Crystal	Method	Remark	Result
gas-phase reaction Mo(OEt)6 → Mo(OH)(OEt)5 + C2H4	ωB97M(2)//PBE0-D3(BJ)	not checked against measurements	reaction enthalpy change, ΔH_rxn (298 K) 79.6 kJ/mol
vapor-phase conversion of MoOCl3 and CO to MoCl3 and CO2 via oxygen transfer	CCSD(T)//ωB97X-D3(BJ)	the same calculation in ωB97M-V missed its lab check on transition metals' reaction enthalpies	enthalpy change from reactants to products at 298 K 67.2 kJ/mol